Relaxed structures from a DFT study of Fe on Si's site at the Si core of the basal 30° Shockley partial in SiC (P63mc)

They can include metastable forms and reference structures, such as a clean host or a free molecule. Learned potentials proposed many of the starting structures, and made any amorphous part.

The defect in the perfect supercell (C448FeSi447, charge +2, net moment 2 μB), relaxed in r2SCAN:
896
Lattice="18.6574 -20.1532 -1.5388 18.6574 20.1532 1.5388 0 0 12.3107" pbc="T T T"
Si 17.762 -17.633 0
C 17.769 -15.745 0
Si 15.989 -15.113 0
Si 21.324 -15.114 0
C 15.992 -13.229 0
C 21.323 -13.23 0
Si 14.214 -12.595 0
Si 19.546 -12.595 0
Si 24.878 -12.595 0
C 14.215 -10.702 0
C 19.546 -10.704 0
C 24.877 -10.702 0
Si 10.662 -10.078 0
Si 15.992 -10.077 0
Si 21.323 -10.077 0
Si 26.654 -10.078 0
C 10.661 -8.189 0
C 15.992 -8.19 0
C 21.323 -8.19 0
C 26.654 -8.189 0
Si 7.11 -7.56 0
Si 12.439 -7.558 0
Si 17.769 -7.558 0
Si 23.099 -7.558 0
Si 28.429 -7.559 0
C 7.104 -5.662 0.001
C 12.437 -5.663 0
C 17.768 -5.664 0
C 23.1 -5.664 0
C 28.431 -5.663 0
Si 5.333 -5.044 -0.004
Si 10.663 -5.04 0
Si 15.992 -5.04 0
Si 21.322 -5.04 0
Si 26.651 -5.04 0
Si 31.977 -5.042 0
C 5.325 -3.152 0.005
C 10.66 -3.151 0
C 15.992 -3.152 0
C 21.323 -3.152 0
C 26.654 -3.151 0
C 31.983 -3.151 -0.001
Si 3.564 -2.499 -0.036
Si 8.888 -2.518 0
Si 14.216 -2.52 0
Si 19.546 -2.521 0
Si 24.875 -2.52 0
Si 30.199 -2.518 0
C 3.56 -0.621 -0.007
C 8.885 -0.624 0
C 14.215 -0.625 0
C 19.546 -0.626 0
C 24.876 -0.626 0
C 30.206 -0.625 0
C 35.529 -0.621 -0.001
Si 10.666 0 0
Si 15.993 -0.002 0
Si 21.322 -0.003 0
Si 26.651 -0.001 0
Si 31.975 0.004 -0.001
C 18.661 -18.278 1.533
Si 20.437 -17.633 1.543
C 15.103 -15.74 1.539
C 20.434 -15.745 1.538
Si 18.658 -15.114 1.538
C 13.326 -13.227 1.539
C 18.658 -13.23 1.538
C 23.988 -13.229 1.538
Si 16.88 -12.595 1.539
Si 22.212 -12.595 1.539
C 11.549 -10.701 1.539
C 16.881 -10.703 1.539
C 22.211 -10.703 1.539
Si 13.327 -10.077 1.539
Si 18.657 -10.077 1.539
Si 23.988 -10.077 1.539
C 7.995 -8.188 1.539
C 13.326 -8.19 1.539
C 18.657 -8.191 1.539
C 23.988 -8.19 1.539
C 29.319 -8.189 1.539
Si 9.775 -7.559 1.539
Si 15.104 -7.558 1.539
Si 20.434 -7.558 1.539
Si 25.764 -7.558 1.539
C 9.77 -5.663 1.539
C 15.103 -5.664 1.539
C 20.434 -5.665 1.539
C 25.765 -5.664 1.539
C 31.096 -5.663 1.539
Si 7.998 -5.04 1.539
Si 13.328 -5.04 1.539
Si 18.657 -5.04 1.539
Si 23.987 -5.04 1.539
Si 29.315 -5.04 1.539
C 13.326 -3.151 1.539
C 18.657 -3.152 1.539
C 23.988 -3.152 1.539
C 29.319 -3.151 1.539
C 7.992 -3.15 1.539
Si 6.225 -2.514 1.539
Si 11.552 -2.519 1.539
Si 16.881 -2.521 1.539
Si 22.21 -2.521 1.539
Si 27.538 -2.52 1.539
Si 32.852 -2.516 1.539
C 0.889 -0.645 1.539
C 6.22 -0.623 1.539
C 11.55 -0.625 1.539
C 16.881 -0.626 1.539
C 22.211 -0.626 1.539
C 27.541 -0.625 1.539
C 32.87 -0.624 1.539
Si 2.712 -0.004 1.539
Si 8.005 0.003 1.539
Si 13.329 -0.001 1.539
Si 18.658 -0.003 1.539
Si 23.987 -0.002 1.539
Si 29.314 0.001 1.539
Si 34.634 0.014 1.539
C 2.659 1.875 1.539
C 7.997 1.888 1.539
C 13.327 1.887 1.539
C 18.657 1.887 1.539
C 23.988 1.887 1.539
C 29.318 1.888 1.539
C 34.647 1.89 1.539
Si 4.453 2.52 1.539
Si 9.778 2.521 1.539
Si 15.105 2.518 1.539
Si 20.434 2.517 1.539
Si 25.763 2.518 1.539
Si 31.09 2.522 1.539
C 4.44 4.409 1.539
C 9.774 4.414 1.539
C 15.104 4.413 1.539
C 20.434 4.413 1.539
C 25.765 4.413 1.539
C 31.095 4.414 1.539
Si 7.999 5.04 1.539
Si 13.328 5.036 1.539
Si 18.657 5.034 1.539
Si 23.987 5.035 1.539
Si 29.316 5.038 1.539
C 7.997 6.926 1.539
C 13.327 6.926 1.539
C 18.657 6.926 1.539
C 23.988 6.926 1.539
C 29.318 6.926 1.539
Si 11.55 7.556 1.539
Si 16.88 7.552 1.539
Si 22.212 7.552 1.539
Si 27.541 7.556 1.539
C 11.55 9.452 1.539
C 16.88 9.451 1.539
C 22.211 9.451 1.538
C 27.541 9.452 1.539
Si 13.325 10.073 1.539
Si 18.657 10.064 1.538
Si 23.989 10.071 1.539
C 13.327 11.964 1.539
C 18.658 11.962 1.539
C 23.987 11.966 1.539
Si 15.099 12.59 1.539
Si 20.437 12.575 1.535
C 15.104 14.49 1.539
C 20.436 14.482 1.535
C 18.656 17.001 1.537
Si 18.664 15.068 1.551
Si 16.843 17.654 1.551
Si 17.763 -17.633 3.084
C 17.77 -15.744 3.075
Si 15.989 -15.113 3.077
Si 21.325 -15.113 3.078
C 15.993 -13.229 3.078
C 21.323 -13.229 3.077
Si 14.214 -12.595 3.078
Si 19.546 -12.595 3.077
Si 24.878 -12.595 3.078
C 14.215 -10.702 3.078
C 19.546 -10.703 3.077
C 24.877 -10.702 3.077
Si 10.662 -10.078 3.078
Si 15.992 -10.077 3.078
Si 21.323 -10.077 3.077
Si 26.654 -10.078 3.078
C 10.661 -8.189 3.078
C 15.992 -8.19 3.078
C 21.323 -8.19 3.078
C 26.654 -8.189 3.078
Si 7.11 -7.56 3.078
Si 12.439 -7.558 3.078
Si 17.769 -7.558 3.078
Si 23.099 -7.558 3.078
Si 28.429 -7.559 3.078
C 7.104 -5.662 3.077
C 12.437 -5.663 3.078
C 17.768 -5.664 3.078
C 23.1 -5.664 3.078
C 28.431 -5.663 3.078
Si 5.333 -5.044 3.082
Si 10.663 -5.04 3.078
Si 15.992 -5.04 3.078
Si 21.322 -5.04 3.078
Si 26.651 -5.04 3.078
Si 31.977 -5.042 3.078
C 5.325 -3.152 3.073
C 10.66 -3.151 3.077
C 15.992 -3.152 3.078
C 21.323 -3.152 3.078
C 26.654 -3.151 3.078
C 31.983 -3.151 3.078
Si 3.564 -2.499 3.114
Si 8.888 -2.518 3.077
Si 14.216 -2.52 3.078
Si 19.546 -2.521 3.078
Si 24.875 -2.52 3.078
Si 30.199 -2.518 3.078
C 3.56 -0.621 3.085
C 8.885 -0.624 3.078
C 14.215 -0.625 3.078
C 19.546 -0.626 3.078
C 24.876 -0.626 3.078
C 30.206 -0.625 3.078
C 35.529 -0.621 3.079
Si 5.349 0.008 3.081
Si 10.666 0 3.078
Si 15.993 -0.002 3.078
Si 21.322 -0.003 3.078
Si 26.651 -0.001 3.078
Si 31.975 0.004 3.079
Si 37.291 -0.004 3.115
C 5.333 1.888 3.079
C 10.662 1.888 3.078
C 15.992 1.887 3.078
C 21.323 1.887 3.078
C 26.653 1.887 3.078
C 31.983 1.889 3.078
Si 7.115 2.523 3.078
Si 12.441 2.519 3.078
Si 17.77 2.517 3.078
Si 23.099 2.517 3.078
Si 28.427 2.52 3.078
Si 33.754 2.525 3.079
C 7.108 4.414 3.078
C 12.439 4.414 3.078
C 17.769 4.413 3.078
C 23.1 4.413 3.078
C 28.43 4.414 3.078
Si 5.333 5.04 3.079
Si 10.664 5.038 3.078
Si 15.992 5.035 3.078
Si 21.323 5.034 3.078
Si 26.652 5.037 3.078
Si 31.98 5.04 3.078
C 10.662 6.926 3.078
C 15.992 6.926 3.078
C 21.323 6.925 3.078
C 26.653 6.926 3.078
Si 8.886 7.558 3.078
Si 14.215 7.554 3.078
Si 19.546 7.551 3.078
Si 24.877 7.554 3.078
Si 30.206 7.558 3.078
C 8.885 9.452 3.078
C 14.215 9.451 3.078
C 19.546 9.45 3.078
C 24.876 9.452 3.078
Si 10.661 10.075 3.078
Si 15.989 10.068 3.078
Si 21.324 10.064 3.078
Si 26.655 10.074 3.078
C 15.99 11.962 3.078
C 21.322 11.962 3.078
Si 12.435 12.593 3.078
Si 17.763 12.575 3.078
Si 23.1 12.584 3.078
C 17.764 14.482 3.078
C 23.096 14.497 3.078
Si 15.98 15.105 3.078
Si 21.31 15.068 3.078
C 15.984 17.001 3.078
C 21.325 17.001 3.078
Fe 19.546 17.627 3.078
Si 18.651 -20.144 4.627
C 18.658 -18.265 4.617
Si 20.436 -17.627 4.619
C 15.103 -15.739 4.616
C 20.435 -15.739 4.617
Si 18.658 -15.113 4.617
C 13.326 -13.227 4.617
C 18.657 -13.229 4.616
C 23.989 -13.227 4.616
Si 16.88 -12.594 4.617
Si 22.212 -12.594 4.616
C 11.549 -10.701 4.616
C 16.88 -10.703 4.616
C 22.211 -10.703 4.616
Si 13.327 -10.077 4.617
Si 18.657 -10.077 4.616
Si 23.988 -10.077 4.616
C 7.995 -8.188 4.616
C 13.326 -8.189 4.616
C 18.657 -8.19 4.617
C 23.988 -8.19 4.616
C 29.32 -8.189 4.617
Si 9.775 -7.559 4.616
Si 15.104 -7.558 4.617
Si 20.434 -7.558 4.617
Si 25.764 -7.558 4.617
C 9.771 -5.663 4.616
C 15.103 -5.664 4.617
C 20.434 -5.665 4.617
C 25.766 -5.664 4.617
C 31.097 -5.663 4.617
Si 7.998 -5.041 4.617
Si 13.327 -5.04 4.617
Si 18.657 -5.04 4.616
Si 23.987 -5.04 4.617
Si 29.316 -5.04 4.617
C 7.993 -3.151 4.614
C 13.326 -3.151 4.617
C 18.657 -3.152 4.617
C 23.988 -3.152 4.617
C 29.319 -3.151 4.617
Si 6.225 -2.515 4.623
Si 11.552 -2.519 4.616
Si 16.881 -2.521 4.617
Si 22.21 -2.521 4.617
Si 27.539 -2.52 4.617
Si 32.862 -2.515 4.614
C 0.892 -0.621 4.625
C 6.221 -0.624 4.618
C 11.55 -0.625 4.617
C 16.881 -0.626 4.617
C 22.211 -0.626 4.617
C 27.541 -0.625 4.617
C 32.87 -0.624 4.617
Si 2.673 0.015 4.626
Si 8.004 0.002 4.617
Si 13.329 -0.001 4.617
Si 18.658 -0.003 4.617
Si 23.987 -0.002 4.617
Si 29.314 0.001 4.617
Si 34.636 0.008 4.627
C 2.667 1.89 4.618
C 7.997 1.888 4.617
C 13.327 1.887 4.617
C 18.657 1.887 4.617
C 23.988 1.887 4.617
C 29.318 1.888 4.617
C 34.648 1.888 4.617
Si 4.449 2.525 4.619
Si 9.778 2.521 4.617
Si 15.105 2.518 4.617
Si 20.434 2.517 4.617
Si 25.763 2.518 4.617
Si 31.09 2.522 4.617
C 4.443 4.414 4.617
C 9.774 4.414 4.617
C 15.104 4.413 4.617
C 20.434 4.413 4.617
C 25.765 4.413 4.617
C 31.095 4.414 4.617
Si 7.999 5.04 4.617
Si 13.328 5.036 4.617
Si 18.657 5.034 4.617
Si 23.987 5.035 4.617
Si 29.316 5.038 4.617
C 7.997 6.926 4.616
C 13.327 6.926 4.617
C 18.657 6.925 4.617
C 23.988 6.926 4.617
C 29.318 6.926 4.617
Si 11.55 7.556 4.617
Si 16.88 7.552 4.617
Si 22.212 7.552 4.617
Si 27.541 7.556 4.617
C 11.55 9.452 4.617
C 16.88 9.451 4.617
C 22.211 9.451 4.617
C 27.541 9.452 4.617
Si 13.325 10.073 4.617
Si 18.657 10.064 4.617
Si 23.989 10.071 4.616
C 13.327 11.964 4.617
C 18.658 11.962 4.617
C 23.987 11.966 4.616
Si 15.099 12.59 4.617
Si 20.437 12.575 4.621
C 15.104 14.49 4.616
C 20.436 14.482 4.621
Si 18.664 15.068 4.604
C 18.656 17.001 4.619
Si 16.843 17.654 4.604
Si 17.764 -17.627 6.155
C 17.769 -15.739 6.155
Si 15.99 -15.111 6.155
Si 21.325 -15.111 6.155
C 15.992 -13.227 6.155
C 21.323 -13.228 6.155
Si 14.214 -12.594 6.155
Si 19.546 -12.595 6.155
Si 24.878 -12.594 6.155
C 14.215 -10.702 6.155
C 19.546 -10.703 6.155
C 24.877 -10.702 6.155
Si 10.662 -10.078 6.155
Si 15.992 -10.077 6.155
Si 21.323 -10.077 6.155
Si 26.654 -10.077 6.155
C 10.661 -8.189 6.155
C 15.992 -8.19 6.155
C 21.323 -8.19 6.155
C 26.654 -8.189 6.155
Si 7.11 -7.56 6.156
Si 12.439 -7.558 6.155
Si 17.769 -7.558 6.155
Si 23.099 -7.558 6.155
Si 28.429 -7.559 6.156
C 7.107 -5.663 6.155
C 12.437 -5.664 6.155
C 17.768 -5.664 6.155
C 23.1 -5.664 6.155
C 28.432 -5.663 6.156
Si 5.337 -5.042 6.158
Si 10.663 -5.04 6.155
Si 15.992 -5.04 6.155
Si 21.322 -5.04 6.155
Si 26.652 -5.04 6.156
Si 31.982 -5.041 6.155
C 5.332 -3.151 6.156
C 10.66 -3.151 6.154
C 15.991 -3.152 6.155
C 21.323 -3.152 6.155
C 26.654 -3.151 6.156
C 31.99 -3.151 6.155
Si 3.567 -2.516 6.166
Si 8.888 -2.518 6.156
Si 14.216 -2.52 6.155
Si 19.546 -2.521 6.155
Si 24.875 -2.52 6.156
Si 30.204 -2.518 6.155
C 3.556 -0.624 6.156
C 8.885 -0.625 6.156
C 14.215 -0.625 6.155
C 19.546 -0.626 6.155
C 24.877 -0.626 6.155
C 30.207 -0.625 6.155
C 35.538 -0.622 6.155
Si 5.338 0.005 6.157
Si 10.666 0 6.156
Si 15.993 -0.002 6.155
Si 21.322 -0.003 6.155
Si 26.651 -0.001 6.155
Si 31.977 0.003 6.157
C 5.332 1.889 6.156
C 10.662 1.888 6.155
C 15.992 1.887 6.155
C 21.323 1.887 6.155
C 26.653 1.887 6.155
C 31.983 1.888 6.155
Si 7.113 2.523 6.156
Si 12.441 2.519 6.155
Si 17.77 2.517 6.155
Si 23.099 2.517 6.155
Si 28.427 2.52 6.155
Si 33.755 2.524 6.157
C 7.109 4.414 6.155
C 12.439 4.414 6.156
C 17.769 4.413 6.155
C 23.099 4.413 6.155
C 28.43 4.414 6.155
Si 5.334 5.041 6.156
Si 10.664 5.038 6.156
Si 15.992 5.035 6.156
Si 21.323 5.034 6.155
Si 26.652 5.037 6.155
Si 31.981 5.04 6.155
C 10.662 6.926 6.155
C 15.992 6.926 6.156
C 21.323 6.926 6.156
C 26.653 6.926 6.155
Si 8.886 7.558 6.155
Si 14.215 7.555 6.156
Si 19.546 7.552 6.156
Si 24.877 7.555 6.155
Si 30.206 7.558 6.155
C 8.885 9.452 6.155
C 14.216 9.453 6.155
C 19.546 9.451 6.156
C 24.876 9.453 6.155
Si 10.661 10.075 6.155
Si 15.991 10.071 6.156
Si 21.324 10.067 6.157
Si 26.654 10.074 6.155
C 15.993 11.967 6.155
C 21.324 11.962 6.157
Si 12.436 12.593 6.156
Si 17.769 12.584 6.155
Si 23.103 12.589 6.157
C 17.771 14.498 6.154
C 23.099 14.49 6.156
Si 15.987 15.11 6.153
Si 21.33 15.105 6.163
C 16 17.002 6.154
C 21.327 17.001 6.162
Si 19.575 17.655 6.179
Si 18.651 -20.144 7.684
C 18.658 -18.265 7.693
Si 20.436 -17.627 7.691
C 15.103 -15.739 7.694
C 20.435 -15.739 7.694
Si 18.658 -15.113 7.694
C 13.326 -13.227 7.694
C 18.657 -13.229 7.695
C 23.989 -13.227 7.694
Si 16.88 -12.594 7.694
Si 22.212 -12.594 7.694
C 11.549 -10.701 7.694
C 16.88 -10.703 7.694
C 22.211 -10.703 7.694
Si 13.327 -10.077 7.694
Si 18.657 -10.077 7.694
Si 23.988 -10.077 7.694
C 7.996 -8.189 7.694
C 13.326 -8.189 7.694
C 18.657 -8.19 7.694
C 23.988 -8.19 7.694
C 29.32 -8.188 7.694
Si 9.775 -7.559 7.694
Si 15.104 -7.558 7.694
Si 20.434 -7.558 7.694
Si 25.764 -7.558 7.694
C 9.772 -5.663 7.694
C 15.103 -5.664 7.694
C 20.434 -5.665 7.694
C 25.766 -5.664 7.694
C 31.099 -5.662 7.694
Si 8 -5.041 7.694
Si 13.327 -5.04 7.694
Si 18.657 -5.04 7.694
Si 23.987 -5.04 7.694
Si 29.317 -5.04 7.694
C 7.997 -3.151 7.694
C 13.325 -3.151 7.694
C 18.657 -3.152 7.694
C 23.988 -3.152 7.694
C 29.323 -3.151 7.694
Si 6.228 -2.517 7.694
Si 11.551 -2.519 7.694
Si 16.881 -2.521 7.694
Si 22.21 -2.521 7.694
Si 27.54 -2.519 7.694
Si 32.87 -2.516 7.694
C 0.891 -0.624 7.694
C 6.22 -0.624 7.694
C 11.55 -0.625 7.694
C 16.881 -0.626 7.694
C 22.211 -0.626 7.694
C 27.542 -0.625 7.694
C 32.872 -0.624 7.694
Si 2.669 0.008 7.694
Si 8.002 0.002 7.694
Si 13.329 -0.001 7.694
Si 18.658 -0.003 7.694
Si 23.987 -0.002 7.694
Si 29.314 0 7.694
Si 34.642 0.005 7.694
C 2.667 1.889 7.694
C 7.997 1.888 7.694
C 13.327 1.887 7.694
C 18.657 1.887 7.694
C 23.988 1.887 7.694
C 29.318 1.888 7.694
C 34.649 1.889 7.694
Si 4.447 2.525 7.694
Si 9.777 2.521 7.694
Si 15.105 2.518 7.694
Si 20.434 2.517 7.694
Si 25.763 2.518 7.694
Si 31.091 2.522 7.694
C 4.443 4.414 7.694
C 9.774 4.414 7.694
C 15.104 4.413 7.694
C 20.434 4.413 7.694
C 25.765 4.413 7.694
C 31.095 4.414 7.694
Si 7.999 5.04 7.694
Si 13.328 5.037 7.694
Si 18.657 5.034 7.694
Si 23.987 5.035 7.694
Si 29.316 5.039 7.694
C 7.997 6.926 7.694
C 13.327 6.927 7.694
C 18.657 6.926 7.694
C 23.988 6.926 7.694
C 29.318 6.926 7.694
Si 11.551 7.557 7.694
Si 16.881 7.554 7.694
Si 22.212 7.553 7.694
Si 27.541 7.557 7.694
C 11.551 9.452 7.694
C 16.881 9.453 7.694
C 22.212 9.451 7.695
C 27.541 9.452 7.694
Si 13.326 10.074 7.694
Si 18.657 10.07 7.694
Si 23.99 10.072 7.695
C 13.328 11.965 7.694
C 18.658 11.967 7.694
C 23.988 11.964 7.695
Si 15.102 12.593 7.695
Si 20.436 12.589 7.696
C 15.108 14.492 7.694
C 20.436 14.49 7.694
Si 18.663 15.109 7.696
C 18.657 17.002 7.69
Si 16.878 17.64 7.696
Si 17.763 -17.633 9.227
C 17.77 -15.744 9.235
Si 15.989 -15.113 9.233
Si 21.325 -15.113 9.232
C 15.993 -13.229 9.233
C 21.323 -13.229 9.234
Si 14.214 -12.595 9.233
Si 19.546 -12.595 9.233
Si 24.878 -12.595 9.233
C 14.215 -10.702 9.233
C 19.546 -10.703 9.233
C 24.877 -10.702 9.233
Si 10.662 -10.078 9.233
Si 15.992 -10.077 9.233
Si 21.323 -10.077 9.233
Si 26.654 -10.078 9.233
C 10.661 -8.189 9.233
C 15.992 -8.19 9.233
C 21.323 -8.19 9.233
C 26.654 -8.189 9.233
Si 7.11 -7.56 9.233
Si 12.439 -7.558 9.233
Si 17.769 -7.558 9.233
Si 23.099 -7.558 9.233
Si 28.429 -7.559 9.233
C 7.107 -5.663 9.233
C 12.437 -5.664 9.233
C 17.768 -5.664 9.233
C 23.1 -5.664 9.233
C 28.432 -5.663 9.233
Si 5.337 -5.042 9.231
Si 10.663 -5.04 9.233
Si 15.992 -5.04 9.233
Si 21.322 -5.04 9.233
Si 26.652 -5.04 9.233
Si 31.982 -5.041 9.234
C 5.332 -3.151 9.232
C 10.66 -3.151 9.234
C 15.991 -3.152 9.233
C 21.323 -3.152 9.233
C 26.654 -3.151 9.233
C 31.99 -3.151 9.234
Si 3.567 -2.516 9.222
Si 8.888 -2.518 9.233
Si 14.216 -2.52 9.233
Si 19.546 -2.521 9.233
Si 24.875 -2.52 9.233
Si 30.204 -2.518 9.234
C 3.556 -0.624 9.232
C 8.885 -0.625 9.233
C 14.215 -0.625 9.233
C 19.546 -0.626 9.233
C 24.877 -0.626 9.233
C 30.207 -0.625 9.233
C 35.538 -0.622 9.233
Si 5.338 0.005 9.231
Si 10.666 0 9.233
Si 15.993 -0.002 9.233
Si 21.322 -0.003 9.233
Si 26.651 -0.001 9.233
Si 31.977 0.003 9.231
C 5.332 1.889 9.232
C 10.662 1.888 9.233
C 15.992 1.887 9.233
C 21.323 1.887 9.233
C 26.653 1.887 9.233
C 31.983 1.888 9.233
Si 7.113 2.523 9.232
Si 12.441 2.519 9.233
Si 17.77 2.517 9.233
Si 23.099 2.517 9.233
Si 28.427 2.52 9.233
Si 33.755 2.524 9.231
C 7.109 4.414 9.233
C 12.439 4.414 9.233
C 17.769 4.413 9.233
C 23.099 4.413 9.233
C 28.43 4.414 9.233
Si 5.334 5.041 9.232
Si 10.664 5.038 9.233
Si 15.993 5.035 9.233
Si 21.322 5.034 9.233
Si 26.652 5.037 9.233
Si 31.981 5.04 9.233
C 10.662 6.926 9.233
C 15.992 6.926 9.233
C 21.322 6.926 9.233
C 26.653 6.926 9.233
Si 8.886 7.558 9.233
Si 14.215 7.555 9.233
Si 19.546 7.553 9.233
Si 24.877 7.555 9.233
Si 30.206 7.558 9.233
C 8.886 9.452 9.233
C 14.216 9.453 9.233
C 19.546 9.453 9.233
C 24.877 9.452 9.233
Si 10.661 10.075 9.233
Si 15.991 10.072 9.233
Si 21.324 10.07 9.233
Si 26.654 10.074 9.233
C 15.993 11.966 9.233
C 21.323 11.964 9.233
Si 12.437 12.594 9.233
Si 17.767 12.591 9.233
Si 23.102 12.591 9.233
C 17.771 14.493 9.233
C 23.1 14.49 9.233
Si 15.992 15.113 9.233
Si 21.329 15.109 9.233
C 15.996 17.004 9.233
C 21.324 17.002 9.233
Si 19.557 17.642 9.233
C 18.661 -18.278 10.778
Si 20.437 -17.633 10.768
C 15.103 -15.74 10.772
C 20.434 -15.745 10.772
Si 18.658 -15.114 10.772
C 13.326 -13.227 10.772
C 18.658 -13.23 10.772
C 23.988 -13.229 10.772
Si 16.88 -12.595 10.772
Si 22.212 -12.595 10.772
C 11.549 -10.701 10.772
C 16.881 -10.703 10.772
C 22.211 -10.703 10.772
Si 13.327 -10.077 10.772
Si 18.657 -10.077 10.772
Si 23.988 -10.077 10.772
C 7.995 -8.188 10.772
C 13.326 -8.19 10.772
C 18.657 -8.191 10.772
C 23.988 -8.19 10.772
C 29.32 -8.189 10.772
Si 9.775 -7.559 10.772
Si 15.104 -7.558 10.772
Si 20.434 -7.558 10.772
Si 25.764 -7.558 10.772
C 9.771 -5.663 10.773
C 15.103 -5.664 10.772
C 20.434 -5.665 10.772
C 25.766 -5.664 10.772
C 31.097 -5.663 10.771
Si 7.998 -5.041 10.771
Si 13.327 -5.04 10.772
Si 18.657 -5.04 10.772
Si 23.987 -5.04 10.772
Si 29.316 -5.04 10.772
C 7.993 -3.151 10.775
C 13.326 -3.151 10.772
C 18.657 -3.152 10.772
C 23.988 -3.152 10.772
C 29.319 -3.151 10.771
Si 6.225 -2.515 10.765
Si 11.552 -2.519 10.772
Si 16.881 -2.521 10.772
Si 22.21 -2.521 10.772
Si 27.539 -2.52 10.771
Si 32.863 -2.515 10.774
C 0.892 -0.621 10.764
C 6.221 -0.624 10.77
C 11.55 -0.625 10.772
C 16.881 -0.626 10.772
C 22.211 -0.626 10.772
C 27.541 -0.625 10.772
C 32.87 -0.624 10.772
Si 2.673 0.015 10.763
Si 8.004 0.002 10.771
Si 13.329 -0.001 10.772
Si 18.658 -0.003 10.772
Si 23.987 -0.002 10.772
Si 29.314 0.001 10.771
Si 34.636 0.008 10.762
C 2.667 1.89 10.77
C 7.997 1.888 10.772
C 13.327 1.887 10.772
C 18.657 1.887 10.772
C 23.988 1.887 10.772
C 29.318 1.888 10.772
C 34.648 1.888 10.772
Si 4.449 2.525 10.769
Si 9.778 2.521 10.772
Si 15.105 2.518 10.772
Si 20.434 2.517 10.772
Si 25.763 2.518 10.772
Si 31.09 2.522 10.771
C 4.443 4.414 10.771
C 9.774 4.414 10.772
C 15.104 4.413 10.772
C 20.434 4.413 10.772
C 25.765 4.413 10.772
C 31.095 4.414 10.772
Si 7.999 5.04 10.771
Si 13.328 5.037 10.772
Si 18.657 5.034 10.772
Si 23.987 5.035 10.772
Si 29.316 5.039 10.772
C 7.997 6.926 10.772
C 13.327 6.927 10.772
C 18.657 6.926 10.772
C 23.988 6.926 10.772
C 29.318 6.926 10.772
Si 11.551 7.557 10.772
Si 16.881 7.554 10.772
Si 22.212 7.553 10.771
Si 27.541 7.557 10.772
C 11.551 9.452 10.772
C 16.881 9.453 10.772
C 22.212 9.451 10.771
C 27.541 9.452 10.772
Si 13.326 10.074 10.772
Si 18.657 10.07 10.772
Si 23.99 10.072 10.771
C 13.328 11.965 10.772
C 18.658 11.967 10.772
C 23.988 11.964 10.772
Si 15.102 12.593 10.771
Si 20.436 12.589 10.77
C 15.108 14.492 10.773
C 20.436 14.49 10.772
Si 18.663 15.109 10.77
C 18.657 17.002 10.776
Si 16.878 17.64 10.77
Si 5.349 0.008 12.307
Si 37.291 -0.004 12.273
C 5.333 1.888 12.31
C 10.662 1.888 12.311
C 15.992 1.887 12.311
C 21.323 1.887 12.311
C 26.653 1.887 12.311
C 31.983 1.889 12.311
Si 7.115 2.523 12.31
Si 12.441 2.519 12.311
Si 17.77 2.517 12.311
Si 23.099 2.517 12.311
Si 28.427 2.52 12.311
Si 33.753 2.525 12.309
C 7.108 4.414 12.311
C 12.439 4.414 12.311
C 17.769 4.413 12.311
C 23.099 4.413 12.311
C 28.43 4.414 12.311
Si 5.333 5.04 12.31
Si 10.664 5.038 12.311
Si 15.992 5.035 12.311
Si 21.323 5.034 12.311
Si 26.652 5.037 12.311
Si 31.98 5.04 12.311
C 10.662 6.926 12.311
C 15.992 6.926 12.311
C 21.323 6.926 12.31
C 26.653 6.926 12.311
Si 8.886 7.558 12.311
Si 14.215 7.555 12.311
Si 19.546 7.552 12.31
Si 24.877 7.555 12.311
Si 30.206 7.558 12.311
C 8.885 9.452 12.311
C 14.216 9.453 12.311
C 19.546 9.451 12.31
C 24.876 9.453 12.311
Si 10.661 10.075 12.311
Si 15.991 10.071 12.311
Si 21.324 10.067 12.309
Si 26.654 10.074 12.311
C 15.993 11.967 12.311
C 21.324 11.962 12.309
Si 12.436 12.593 12.31
Si 17.768 12.584 12.311
Si 23.103 12.589 12.309
C 17.771 14.498 12.312
C 23.099 14.49 12.31
Si 15.987 15.11 12.313
Si 21.33 15.105 12.303
C 16 17.002 12.313
C 21.327 17.001 12.304
Si 19.575 17.655 12.287
